Computed values

InTi3N4 (Pm-3m), using the Hf3InN4 cell parameters by PBE -> bulk elastic modulus 108 GPa
Pb3HgSTe3 (Pmm2) by PBEsol -> bulk elastic modulus 39 GPa
CrMoSb4 (P2/m) by PET-OMat-S (machine-learned potential) -> bulk elastic modulus 53 GPa
Zn5Cd2O7 (R3m) by MACE-MPA-0 (machine-learned potential) -> bulk elastic modulus 111 GPa
PtPd2NiSi2 (P3m1) by PET-OMat-S (machine-learned potential) -> bulk elastic modulus 153 GPa
Co7Pd3 (P3m1) by PET-OMat-S (machine-learned potential) -> bulk elastic modulus 179 GPa
ZrHf2Nb (Pmm2) by PBE -> bulk elastic modulus 113 GPa
BaB6 (Pm-3m) by PET-OMAD-S (machine-learned potential) -> bulk elastic modulus 148 GPa
YHF (F-43m) by PBE -> bulk elastic modulus 89 GPa
Zr2Ti3N5 (C2/m) by PET-OMAD-S (machine-learned potential) -> bulk elastic modulus 249 GPa
Ga3PAs2 (P3m1) by GFN1-xTB (tight binding) -> bulk elastic modulus 61 GPa
V4HCl (P-1) by PET-OMat-S (machine-learned potential) -> bulk elastic modulus 112 GPa
Ga3AlPBi3 (Cm) by PET-OMAD-S (machine-learned potential) -> bulk elastic modulus 46 GPa
body-centered cubic W by PBE -> bulk elastic modulus 305 GPa; vs experiment: bulk modulus = 310 GPa (soft)
CaBaH4 (Pmn21) by SevenNet-l3i5 (machine-learned potential) -> bulk elastic modulus 31 GPa
TaNaO3 (R3c) by PBEsol -> bulk elastic modulus 137 GPa